hexagonal Ba(NO₂)₂·H₂O [P6₅, No. 170] was studied in r2SCAN meta-GGA, where its Ba 5p orbital occupancy per atom equals 6.0, its band center ε_5p − E_VBM of occupied Ba states equals -10.84 eV, its N 2p orbital occupancy per atom equals 2.5, its band center ε_2p − E_VBM of occupied N states equals -5.94 eV, its H 1s orbital occupancy per atom equals 0.4 and its band center ε_1s − E_VBM of occupied H states equals -7.41 eV.
Within r²SCAN+U, monoclinic CaBiMnO₅ [P2₁/c, No. 14] is found to have an O 2p orbital occupancy per atom of 5.0 and a band center ε_2p − E_VBM of occupied O states of -3.14 eV.
monoclinic C₁₀H₁₀O₄ [P2₁/c, No. 14] was studied in r²SCAN+rVV10, where its C 2p orbital occupancy per atom equals 2.7, its band center ε_2p − E_VBM of occupied C states equals -4.43 eV, its H 1s orbital occupancy per atom equals 0.7, its band center ε_1s − E_VBM of occupied H states equals -4.76 eV, its O 2p orbital occupancy per atom equals 4.5 and its band center ε_2p − E_VBM of occupied O states equals -3.61 eV.
Within r²SCAN+rVV10, monoclinic C₇H₇NO [P2₁/c, No. 14] is found to have a C 2p orbital occupancy per atom of 2.7, a band center ε_2p − E_VBM of occupied C states of -5.09 eV, a H 1s orbital occupancy per atom of 0.7, a band center ε_1s − E_VBM of occupied H states of -5.91 eV, an O 2p orbital occupancy per atom of 4.6 and a band center ε_2p − E_VBM of occupied O states of -4.07 eV.
Within r²SCAN+U, CrTiF6 [I4/mmm] is found to have a Cr 3d orbital occupancy per atom of 4.2, a band center ε_3d − E_VBM of occupied Cr states of -1.98 eV, a Ti 3d orbital occupancy per atom of 1.7, a band center ε_3d − E_VBM of occupied Ti states of -7.51 eV, a F 2p orbital occupancy per atom of 5.6 and a band center ε_2p − E_VBM of occupied F states of -6.47 eV.
Within r²SCAN+rVV10, monoclinic K₂Cu₂UTe₄ [C2/m, No. 12] is found to have a K 3p orbital occupancy per atom of 6.0, an E_F-referenced center of mass of the occupied K 3p partial DOS of -14.90 eV, a Cu 3d orbital occupancy per atom of 9.8, an E_F-referenced center of mass of the occupied Cu 3d partial DOS of -2.57 eV, a U 6d orbital occupancy per atom of 2.5 and a U 5f orbital occupancy per atom of 3.0.
monoclinic Sc₆BiSb₂Te₃ [C2/m, No. 12] was studied in r²SCAN+rVV10, where its Te 5p orbital occupancy per atom equals 4.7 and its E_F-referenced center of mass of the occupied Te 5p partial DOS equals -4.41 eV.
Within r²SCAN+rVV10, CuPt-ordered In₀.₅Ga₀.₅Sb is found to have a Sb 5s orbital occupancy per atom of 1.4, an E_F-referenced center of mass of the occupied Sb 5s partial DOS of -9.59 eV, a Sb 5p orbital occupancy per atom of 3.4 and an E_F-referenced center of mass of the occupied Sb 5p partial DOS of -2.85 eV.
Within r2SCAN meta-GGA, ZrTi2Sn [Cmcm] is found to have a Zr 4d orbital occupancy per atom of 3.1, an E_F-referenced center of mass of the occupied Zr 4d partial DOS of -1.55 eV, a Ti 3d orbital occupancy per atom of 2.9, an E_F-referenced center of mass of the occupied Ti 3d partial DOS of -1.27 eV, a Sn 5s orbital occupancy per atom of 1.3 and an E_F-referenced center of mass of the occupied Sn 5s partial DOS of -7.92 eV.
Within r²SCAN+U, trigonal MnSnTeO₆ [P321, No. 150] is found to have a Te 5s orbital occupancy per atom of 0.7, a band center ε_5s − E_VBM of occupied Te states of -10.74 eV, a Te 5p orbital occupancy per atom of 1.2, a band center ε_5p − E_VBM of occupied Te states of -6.54 eV, an O 2p orbital occupancy per atom of 5.1 and a band center ε_2p − E_VBM of occupied O states of -3.79 eV.
orthorhombic V₄CAs₂ [Pbam, No. 55] was studied in r2SCAN meta-GGA, where its V 3d orbital occupancy per atom equals 4.0, its E_F-referenced center of mass of the occupied V 3d partial DOS equals -2.35 eV, its C 2p orbital occupancy per atom equals 3.3, its E_F-referenced center of mass of the occupied C 2p partial DOS equals -4.51 eV, its As 4s orbital occupancy per atom equals 1.6 and its E_F-referenced center of mass of the occupied As 4s partial DOS equals -12.28 eV.
Within r2SCAN meta-GGA, tetragonal Nb₂Co₂Ga [P4/mbm, No. 127] is found to have a Nb 4d orbital occupancy per atom of 4.3, an E_F-referenced center of mass of the occupied Nb 4d partial DOS of -2.85 eV, a Co 3d orbital occupancy per atom of 7.8, an E_F-referenced center of mass of the occupied Co 3d partial DOS of -2.40 eV, a Ga 4s orbital occupancy per atom of 1.1 and an E_F-referenced center of mass of the occupied Ga 4s partial DOS of -7.33 eV.